Calculations on IrPdGe2 (P2_1/m) with r²SCAN yield a zz component of the Pd electric-field-gradient tensor in its principal axis system of -5.13 ×10²¹ V/m², a (V_xx − V_yy)/V_zz at the Pd site of 0.84, an absolute value of eQV_zz/h at the palladium nucleus of 81.9 MHz and a maximum palladium nuclear quadrupole resonance (NQR) frequency of 22.2 MHz.
With r²SCAN, we obtain for Sr3Ni2As4 (C2/m) a zz component of the Ni electric-field-gradient tensor in its principal axis system of 3.07 ×10²¹ V/m², a (V_xx − V_yy)/V_zz at the Ni site of 0.03, an absolute value of eQV_zz/h at the nickel nucleus of 12.0 MHz and a maximum nickel nuclear quadrupole resonance (NQR) frequency of 6.02 MHz.
With r²SCAN, we obtain for Ag2Au2Zn (C2/c) a zz component of the Ag electric-field-gradient tensor in its principal axis system of -1.68 ×10²¹ V/m², a (V_xx − V_yy)/V_zz at the Ag site of 0.49, a zz component of the Zn electric-field-gradient tensor in its principal axis system of -1.25 ×10²¹ V/m², a (V_xx − V_yy)/V_zz at the Zn site of 0.79, an absolute value of eQV_zz/h at the zinc nucleus of 3.70 MHz and a maximum zinc nuclear quadrupole resonance (NQR) frequency of 1.01 MHz.
Calculations on La2Rh2Al (C2/c) with r²SCAN yield a zz component of the Al electric-field-gradient tensor in its principal axis system of -1.69 ×10²¹ V/m², a (V_xx − V_yy)/V_zz at the Al site of 0.42, an absolute value of eQV_zz/h at the aluminum nucleus of 5.97 MHz and a maximum aluminum nuclear quadrupole resonance (NQR) frequency of 1.74 MHz.
Calculations on CaCu4Al6 (P-6m2) with r²SCAN yield a zz component of the Ca electric-field-gradient tensor in its principal axis system of -1.37 ×10²¹ V/m², a (V_xx − V_yy)/V_zz at the Ca site of 0.00, an absolute value of eQV_zz/h at the calcium nucleus of 1.35 MHz and a maximum calcium nuclear quadrupole resonance (NQR) frequency of 0.290 MHz.
Calculations on Na4BaCu3F12 (Im-3) with r²SCAN+U yield a zz component of the Na electric-field-gradient tensor in its principal axis system of 0.68 ×10²¹ V/m², a (V_xx − V_yy)/V_zz at the Na site of 0.00, an absolute value of eQV_zz/h at the sodium nucleus of 1.71 MHz, a maximum sodium nuclear quadrupole resonance (NQR) frequency of 0.854 MHz, a zz component of the Ba electric-field-gradient tensor in its principal axis system of 0.00 ×10²¹ V/m² and a zz component of the Cu electric-field-gradient tensor in its principal axis system of -14.4 ×10²¹ V/m².
With r²SCAN+rVV10, we obtain for C16H10AgClN2O4 (Pc) a zz component of the Ag electric-field-gradient tensor in its principal axis system of -17.6 ×10²¹ V/m², a (V_xx − V_yy)/V_zz at the Ag site of 0.16, a zz component of the Cl electric-field-gradient tensor in its principal axis system of -0.51 ×10²¹ V/m², a (V_xx − V_yy)/V_zz at the Cl site of 0.80, an absolute value of eQV_zz/h at the chlorine nucleus of 1.02 MHz and a maximum chlorine nuclear quadrupole resonance (NQR) frequency of 0.560 MHz.
Calculations on BaLaNiO4 (I4mm) with r²SCAN+U yield a zz component of the Ba electric-field-gradient tensor in its principal axis system of 0.06 ×10²¹ V/m², a (V_xx − V_yy)/V_zz at the Ba site of 0.00, an absolute value of eQV_zz/h at the barium nucleus of 0.323 MHz, a maximum barium nuclear quadrupole resonance (NQR) frequency of 0.162 MHz, a zz component of the La electric-field-gradient tensor in its principal axis system of -8.99 ×10²¹ V/m² and a (V_xx − V_yy)/V_zz at the La site of 0.00.